1. gaseous Cr(CO)4(SMe2)⁻, doublet, anion of: tetracarbonyl(dimethyl sulfide)chromium: ωB97X-D3(BJ) maximum Hirshfeld spin on an individual carbonyl ligand 0.23, Hirshfeld spin population on the dimethyl sulfide ligand 0.07